Calculated properties

With DFT (r2SCAN), we obtain for CoCrV₃B₄ in #8 a magnetic moment of 0.00 μ_B/atom.

With hybrid DFT (HSE06), we obtain for Mo₃Ga₄Mn₂BeMgO₁₆ in #156 a calculated band gap of 2.37 eV.

Calculations on Al₅Bi₂LaS₁₂ in #142 with DFT (r2SCAN) yield a compression modulus of 78 GPa.

With r2SCAN+rVV10, we obtain for Bi₄Cu₃ThLaBa in #9 an average volume per atom of 25.9 Å^3/atom.

Calculations on InPb in P63/mmc with DFT (r2SCAN) yield a D_calc of 9.20 g/cm^3, a cohesive energy per atom of 2.57 eV atom⁻¹ and a DOS at the Fermi level of 0.49 per eV per atom.

Calculations on TaNaSe₂ in #194 with DFT (r2SCAN) yield a magnetic moment of 0.00 μ_B/atom.

With DFT (r2SCAN), we obtain for Os₂BaSi₂ in #62 a magnetic moment of 0.00 μ_B/atom.

Calculations on Sn₃PbO₈ in #3 (wavelength: 355, thickness: 2000, diameter: 50, bias: 3, gap: HSE06, bands: semilocal, hole mobility: 12.7) with AMSET (on r2SCAN's bands) (remark: with an input set by hand) yield an electron mobility in the photodiode of 327.5 cm²/(V s).

Calculations on CsGeSbS4 in P21 with r2SCAN+rVV10 with the gap of HSE06, with independent particles yield a 193 nm k value of the film of 1.54 and a n_film(193 nm) of 2.20.

Calculations on nasonite (Pb₆Ca₄Si₆O₂₁Cl₂) with r2SCAN+rVV10 yield a shear modulus μ of 36 GPa and an elastic modulus of 90 GPa.

With hybrid DFT (HSE06), we obtain for CdMg₂Te₃ in #131 a calculated direct gap E_g^dir of 2.37 eV, a D_calc of 3.54 g/cm^3 and a ΔE vs. competing phases of 96 meV atom⁻¹.

With DFT (r2SCAN), we obtain for a (110) slab of Zn₂GeS₂ in #44 a surface energy of 0.68 J/m^2.

With HSE06+D3, we obtain for Cu2CdGeTe2Se2 in C2 a magnetic moment of 0.00 μ_B/atom.

With r2SCAN+rVV10, we obtain for CuAu-ordered In₀.₅Ga₀.₅P (temperature: 300) a κ_L,c(300 K) from DFT (r2SCAN) + phonon BTE of 50.85 W/mK.

Calculations on Al₃ZnPd₄ in #139 with r2SCAN, for the best-conducting or the mean polarisation (remark: above a zero of ε1 at 2.68 eV that is too damped to count) yield a lowest plasmon energy for the most conductive or the average polarisation of 18.11 eV.

Calculations on BeSc₄B₃O₂ in #187 (spin-orbit: if heavy) with DFT (r2SCAN) yield an electrical resistivity due to phonon scattering at 300 K in the direction of highest conductivity (r²SCAN plus any spin-orbit coupling correction) of 29.33 μΩ-cm, a resistivity along the most resistive direction divided by that along the least resistive (r²SCAN, any spin-orbit correction included) of 2.60, a phonon-limited resistivity at 77 K from the Ziman formula (r2SCAN, including any spin-orbit correction) of 1.59 μΩ-cm, a phonon-limited temperature coefficient of resistivity α (300 K) of 0.475 % per K, a Drude momentum relaxation time of electrons at 300 K in r2SCAN, with any spin-orbit coupling correction included of 12.6 fs and a r2SCAN plasma energy including any spin-orbit correction of 3.25 eV.